Compound	Case	Theory	Remark	Passivation reaction energy (negative if exothermic) exchanging atoms with black P and Si (Fermi level at mid-gap of Si) [eV]
P_Si at a Si dangling bond with two Si and one O back-bonds near the Si(001)/HfSiO4 interface	0.7 Å deep in Si, interface 1, top HfSiO4/Si(001) interface	HISS	one site in one model; not checked against measurements	-0.52